Formula	Symmetry	System	Method	Remark	Result
RbNaPH	P3m1	-	LDA	-	mean atomic volume 23 Å³ per atom
CdHg5Se2Te4	Cm	-	vdW-DF3-opt2	-	theoretical bandgap energy 0.0 eV
Ga2SiS	I-42d	-	PET-OMat-S (machine-learned potential)	-	isotropic shear modulus μ (Hill approximation) 37.84 GPa; E_Hill 93.76 GPa; elastic constant C11 93.38 GPa; elastic constant C12 44.20 GPa; elastic constant C13 40.68 GPa; elastic constant C33 100.5 GPa
zirconium diselenide (ZrSe2)	I-42d	-	PET-MAD-S 1.6 (machine-learned potential)	-	mean atomic volume 34 Å³ per atom
LaAgIn3	I4mm	-	r2SCAN+rVV10	-	E_f -0.5 eV/atom
Nb3Co2In3	P-62m	-	PBEsol+DMFT	-	largest local d moment surviving at long times in the paramagnet 0.557 μ_B; maximum equal-time d-shell moment 1.766 μ_B; ratio of the quasiparticle effective mass to the band mass 1.710
AuGaTe2	P1	under biaxial strain of +1% in the (001) plane, other dimensions fixed	M08-SO	-	theoretical bandgap energy 2.6 eV
BeHg6Te7	R3m	-	PBEsol	without LO-TO splitting	ω_max(Γ) 458 cm⁻¹